First-principles data

porous organosilicate glass (SiCOH) with two methyl groups to three Si (modelled as Si27C18O45H54), reaction Si-O + HBr → Si-Br + H-O of one molecule with one Si-O bond, at one 1.62 Å bond picked as typical, with the attacked Si bonded to 4 O, and the leaving O to 2 Si at an angle of 141° to the bond, before the molecule comes; r2SCAN+rVV10 (remark: the glass is a bond-switching model); net atomic charge on the attacked Si (Bader): 3.27 e; Bader charge on the leaving O atom: -1.64 e
hydrogenated amorphous silicon carbon nitride (SiCN:H) with 39 at.% H (model composition Si₃₆N₂₂C₂₈H₅₄), reaction Si-CH3 + H2 → Si-H + CH4 of one molecule with one Si-CH3 bond, one bond picked for low TS energy, initial length 1.87 Å, attacked Si coordination: 2 N + 2 C, leaving C coordination: 3 H + 1 Si (109°, 110°, 114° to the bond), values at the TS; r2SCAN+rVV10 (remark: the glass is a bond-switching model; other bonds change too); net atomic charge on the attacked Si (Bader): 2.89 e; Bader charge on the leaving C atom: -0.48 e; Bader charge of the molecule-derived attacking H: -0.51 e; atoms-in-molecules (AIM) net charge of the transferred hydrogen: 0.10 e